First-principles data

[DFT-r2SCAN] Y2Pt4ZnSn3 (P-4m2): electrons per atom (filled shells, Sn 5s) = 1.4, band centre from the Fermi level (filled shells, Sn 5s) = -8.37 eV, electrons per atom (filled shells, Sn 5p) = 3.0, band centre from the Fermi level (filled shells, Sn 5p) = -3.69 eV
[DFT-r2SCAN] HfTa8Nb2 (C2/m): electrons per atom (filled shells, Hf 5d) = 3.1, band centre from the Fermi level (filled shells, Hf 5d) = -1.65 eV, electrons per atom (filled shells, Ta 5d) = 4.0, band centre from the Fermi level (filled shells, Ta 5d) = -1.68 eV, electrons per atom (filled shells, Nb 4d) = 4.3, band centre from the Fermi level (filled shells, Nb 4d) = -1.73 eV
[DFT-r2SCAN] C4CdMg3O12 (No. 155): electrons per atom (filled shells, Cd 4d) = 10, band centre from the valence band top (filled shells, Cd 4d) = -6.51 eV, electrons per atom (filled shells, C 2p) = 1.4, band centre from the valence band top (filled shells, C 2p) = -6.09 eV, electrons per atom (filled shells, O 2p) = 4.9, band centre from the valence band top (filled shells, O 2p) = -3.26 eV
[DFT-r2SCAN] La2Pt4SbAs3 (P-4m2): electrons per atom (filled shells, Sb 5s) = 1.6, band centre from the Fermi level (filled shells, Sb 5s) = -10.12 eV, electrons per atom (filled shells, Sb 5p) = 3.2, band centre from the Fermi level (filled shells, Sb 5p) = -4.38 eV, electrons per atom (filled shells, As 4s) = 1.6, band centre from the Fermi level (filled shells, As 4s) = -11.81 eV
[DFT-r2SCAN] IrNi4Pd (No. 123): electrons per atom (filled shells, Ni 3d) = 8.8, band centre from the Fermi level (filled shells, Ni 3d) = -2.18 eV, electrons per atom (filled shells, Ir 5d) = 8.0, band centre from the Fermi level (filled shells, Ir 5d) = -3.60 eV, electrons per atom (filled shells, Pd 4d) = 9.3, band centre from the Fermi level (filled shells, Pd 4d) = -3.35 eV
[r2SCAN+rVV10] InPaSe3 (Cmcm): electrons per atom (filled shells, Se 4p) = 4.3, band centre from the valence band top (filled shells, Se 4p) = -2.26 eV
[r2SCAN+rVV10] CaP6Sr8 (No. 148): electrons per atom (filled shells, P 3p) = 4.9, band centre from the valence band top (filled shells, P 3p) = -1.42 eV
[DFT-r2SCAN] CaScIn2 (P4/mmm): electrons per atom (filled shells, Sc 3d) = 1.8, band centre from the Fermi level (filled shells, Sc 3d) = -1.40 eV, electrons per atom (filled shells, In 5s) = 1.3, band centre from the Fermi level (filled shells, In 5s) = -5.57 eV, electrons per atom (filled shells, In 5p) = 2.6, band centre from the Fermi level (filled shells, In 5p) = -2.08 eV
[r2SCAN+rVV10] As4CdSn2Zn (No. 82): electrons per atom (filled shells, Sn 5p) = 2.2, electrons per atom (filled shells, As 4s) = 1.7, band centre from the valence band top (filled shells, As 4s) = -10.84 eV, electrons per atom (filled shells, As 4p) = 4.0, band centre from the valence band top (filled shells, As 4p) = -2.70 eV
[r2SCAN+U] BaFe2O12Se4 (No. 13): electrons per atom (filled shells, Ba 5p) = 6.0, band centre from the valence band top (filled shells, Ba 5p) = -10.65 eV, electrons per atom (filled shells, Fe 3d) = 5.6, band centre from the valence band top (filled shells, Fe 3d) = -5.78 eV, electrons per atom (filled shells, Se 4p) = 2.1, band centre from the valence band top (filled shells, Se 4p) = -4.83 eV
[DFT-r2SCAN] Ag6InZn5 (No. 65): electrons per atom (filled shells, Ag 4d) = 9.8, band centre from the Fermi level (filled shells, Ag 4d) = -5.45 eV, electrons per atom (filled shells, Zn 3d) = 10, band centre from the Fermi level (filled shells, Zn 3d) = -7.89 eV, electrons per atom (filled shells, In 5s) = 1.5, band centre from the Fermi level (filled shells, In 5s) = -6.27 eV
[DFT-r2SCAN] Cu6Zn8Si (R-3): electrons per atom (filled shells, Cu 3d) = 9.8, band centre from the Fermi level (filled shells, Cu 3d) = -3.60 eV, electrons per atom (filled shells, Zn 3d) = 10, band centre from the Fermi level (filled shells, Zn 3d) = -7.41 eV, electrons per atom (filled shells, Si 3p) = 3.6, band centre from the Fermi level (filled shells, Si 3p) = -3.98 eV
[r2SCAN+rVV10] AsF4Na (No. 14): electrons per atom (filled shells, As 4s) = 1.6, band centre from the valence band top (filled shells, As 4s) = -6.47 eV, electrons per atom (filled shells, As 4p) = 1.3, band centre from the valence band top (filled shells, As 4p) = -4.15 eV, electrons per atom (filled shells, F 2p) = 5.6, band centre from the valence band top (filled shells, F 2p) = -3.34 eV
[DFT-r2SCAN] GaIr2NiZn2Zr3 (No. 38): electrons per atom (filled shells, Zn 3d) = 9.9, band centre from the Fermi level (filled shells, Zn 3d) = -7.15 eV, electrons per atom (filled shells, Ga 4s) = 1.2, band centre from the Fermi level (filled shells, Ga 4s) = -6.92 eV, electrons per atom (filled shells, Ga 4p) = 2.5, band centre from the Fermi level (filled shells, Ga 4p) = -3.17 eV
[DFT-r2SCAN] CuPd4Te (No. 63): electrons per atom (filled shells, Pd 4d) = 9.4, band centre from the Fermi level (filled shells, Pd 4d) = -2.81 eV, electrons per atom (filled shells, Cu 3d) = 9.8, band centre from the Fermi level (filled shells, Cu 3d) = -2.10 eV, electrons per atom (filled shells, Te 5s) = 1.7, band centre from the Fermi level (filled shells, Te 5s) = -12.56 eV
[DFT-r2SCAN] CrRuTa6 (No. 139): electrons per atom (filled shells, Ta 5d) = 4.0, band centre from the Fermi level (filled shells, Ta 5d) = -2.12 eV, electrons per atom (filled shells, Cr 3d) = 5.3, band centre from the Fermi level (filled shells, Cr 3d) = -1.30 eV, electrons per atom (filled shells, Ru 4d) = 7.2, band centre from the Fermi level (filled shells, Ru 4d) = -3.18 eV